First-principles data

* SnHfS3Se (P3m1), Br substitutional on S (site 2 of 3), 1 of 12 replaced: r2SCAN+D3(BJ) (remark: doubtful: the moment doesn't fit the electron count, so bands are partly filled on this k-mesh) total spin magnetic moment of the cell 0.540 μ_B, largest atomic spin magnetic moment 0.097 μ_B
* Al2InN3 (P3m1), Pb substitutional on Al (site 2 of 4), with 25% lead: DFT (LDA) (remark: doubtful) total spin magnetic moment of the cell 0.001 μ_B, largest atomic spin magnetic moment 0.000 μ_B
* ordered Cd0.25Zn0.75O (P3m1), neutral Cd vacancy defect (site 2 of 2), 48-atom supercell: HSE03 (remark: doubtful) total spin magnetic moment of the cell 1.983 μ_B
* Ba2ZrSnO6 (Fm-3m), neutral Zr vacancy, 40-atom cell: DFT-PBE (remark: doubtful: the moment doesn't fit the electron count, so bands are partly filled on this k-mesh) total spin magnetic moment of the cell 3.392 μ_B, largest atomic spin magnetic moment 0.222 μ_B
* InSc2N3 (C2/m), neutral In vacancy defect, 36-atom supercell: DFT-PBEsol (remark: doubtful) total spin magnetic moment of the cell 0.324 μ_B, largest atomic spin magnetic moment 0.044 μ_B
* La3YO6 (Cm), N substituting for O (site 5 of 6), 16.7% N: mBJ total spin magnetic moment of the cell 1 μ_B, largest atomic spin magnetic moment 0.554 μ_B
* tetradymite-type Sb2SeTe2, Ti substitutional on Sb, with 12.5% titanium: PBE0 total spin magnetic moment of the cell 1 μ_B, largest atomic spin magnetic moment 0.869 μ_B
* 4H-zinc sulfide (P63mc), In substitutional on Zn (site 1 of 2), 1 of 16 replaced: r2SCAN+rVV10 (remark: doubtful: the moment doesn't fit the electron count, so bands are partly filled on this k-mesh) total spin magnetic moment of the cell 0.778 μ_B, largest atomic spin magnetic moment 0.146 μ_B
* AlGaO3 (R3c), Ge substitutional on Ga, 1 of 8 replaced: DFT-PBEsol total spin magnetic moment of the cell 0.925 μ_B, largest atomic spin magnetic moment 0.293 μ_B
* Al5ScN6 (R3), neutral N vacancy defect (site 1 of 4), 24-atom supercell: DFT-PBE (remark: doubtful) total spin magnetic moment of the cell 0.440 μ_B, largest atomic spin magnetic moment 0.030 μ_B
* ordered Mg0.5Zn0.5Ga2O4 (F-43m), neutral antisite Zn on the Ga sublattice, 28-atom supercell: PBE+D3 total spin magnetic moment of the cell 1 μ_B, largest atomic spin magnetic moment 0.115 μ_B
* ReCrO4 (P-43m), N substitutional on O, with 6.25% nitrogen: optB88-vdW (remark: doubtful: the moment doesn't fit the electron count, so bands are partly filled on this k-mesh) total spin magnetic moment of the cell 18.88 μ_B, largest atomic spin magnetic moment 3.807 μ_B